DFT results

Ag7Cu [No. 12]; DFT (PBEsol); density of states within about 0.2 eV of the Fermi energy 0.253 states/eV per atom
In2ScAl5N8 [No. 8]; DFT (PBEsol); formation energy from the elements -1.06 eV per atom
MgTiIrGa [No. 216]; PBEsol+DMFT; max. long-lived d moment (PM state) 0.023 μ_B; instantaneous d-shell moment (maximum over sites) 1.629 μ_B
Cs2Hg2Br2I3Cl [No. 6], -1.6% uniaxial strain along [001]; DFT (r2SCAN); cell length a 8.068 Å; length of lattice vector b 6.801 Å; lattice parameter c 8.598 Å; crystal density 4.591 g/cm³; avg. NN distance r_NN 2.824 Å; minimum first-shell coordination distance d_min of I 2.743 Å